Simulation summary

## α-CaSiO3 (space group No. 15)
r2SCAN+rVV10 results
lowest optical phonon frequency ω_opt(Γ): 75 1/cm
highest Γ-point phonon frequency including LO–TO splitting: 1176 1/cm